First-principles data

| Crystal | Symmetry | System | Theory | Remark | Result | measured |
|---|---|---|---|---|---|---|
| tetragonal NiFe3Mn4 | P-4m2 | - | SevenNet-l3i5 (machine-learned potential) | - | volume per atom 10.7 Å^3/atom | - |
| monoclinic PbHgAg2S2Te2 | C2 | - | r2SCAN | - | shortest Pb–X distance (X in the first shell) 2.587 angstrom; longest Pb bond length in the first coordination shell 2.897 angstrom | - |
| rhombohedral HfNi2BaO6 | R-3c | - | PBE+U | - | maximum local spin moment 1.450 μB | - |
| trigonal Al4Ga2N3As3 | P3m1 | - | PBEsol | - | mass per unit volume 4.361 g/cm³; average distance from each atom to its closest neighbor 2.075 angstrom; a-axis lattice constant 3.561 angstrom; unit cell dimension c 17.82 angstrom; average nearest-neighbor distance at the 4-coordinate N site 2.057 angstrom | - |
| K2NiF4-type Ca2SiO4 | I4/mmm | at 4 GPa | HSE06+BSE | - | index of refraction n at a wavelength of 589 nm accounting for electron-hole attraction 1.963 | Ca2SiO4 (larnite) at ambient pressure: refractive index = 1.715 (at 589 nm, single tabulated value) |
| cubic FeBa4 | Pm-3m | - | HSE06 | - | volume per atom 56.2 Å^3/atom | - |
| cubic ZnAs2 | Pa-3 | - | HSEsol | - | calculated energy gap 0.00 eV | ZnAs2 (P21/c): band gap = 0.92 eV |
| trigonal MnMgTeO6 | P312 | pressurized to 6 GPa | mTASK | not the ground state | maximum local spin moment 3.075 μB | - |
| Ta4ReWMnCr | Pmm2 | - | HSE06 | - | formation energy from the elements 0.05 eV per atom | - |
| tetragonal Al5Ir2Nb | I4/mmm | - | r2SCAN | - | volume per atom 14.9 Å^3/atom | - |
| Rh5Cu2 | Immm | -1.2% uniaxial strain along [001] | HSE12s | - | volume per atom 13.0 Å^3/atom | - |
| monoclinic BiSbSe3 | C2/m | - | PBEsol | - | first-shell ⟨d⟩ at the Se site 2.959 angstrom | - |
| Sr3Al2O6 | I4/mmm | - | LAK | doubtful: it includes the strain energy of another functional's geometry | formation energy from the elements -3.19 eV per atom | Sr3Al2O6 (Pa-3): formation enthalpy = -844.79 kcal/mol, or -3.3303 eV/atom (298 K) |
| tetragonal Al3Ru2Mn | P4/mmm | - | SevenNet-l3i5 (machine-learned potential) | without LO-TO splitting | highest optical phonon frequency at Γ 355 cm-1 | - |
| W3Pt | Pm-3n | on the lattice of V3Pt | PBEsol+SOC | doubtful | average DOS within approximately ±0.2 eV of the Fermi level 0.815 states/eV per atom | - |
| Co4Pd4Pt5 | I4/m | - | PET-OMat-S (machine-learned potential) | - | bulk modulus B 179 GPa | - |
| monoclinic Ni3Co3Ge2Si4 | Pm | pressurized to 16 GPa | PBEsol | - | volume per atom 10.8 Å^3/atom | - |
| L10 AuAg | P4/mmm | - | PBEsol | - | mass per unit volume 14.97 g/cm³; average nearest-neighbor distance at the 12-coordinate Ag site 2.881 angstrom | - |
| monoclinic LuLaH2O2S2 | Pm | - | HSE06 | - | volume per atom 16.6 Å^3/atom | - |
| rhombohedral S | R-3 | at 1.5 GPa | HSE06+D3 | - | relative volume change -14.18 % | - |
| NiWO4 | P2/c | +3% uniaxial strain along [010] | r2SCAN | - | magnetic moment 0.33 μB per atom | - |
| cubic RuCaSrH6 | F-43m | - | HSE06 | - | calculated energy gap 3.80 eV | - |
| LaCrO4 | C2/c | - | r2SCAN | - | formation energy from the elements -2.80 eV per atom | - |
| tetragonal In8P2As4BiSb | I-42m | - | PET-OMat-S (machine-learned potential) | - | bulk modulus B 45 GPa | - |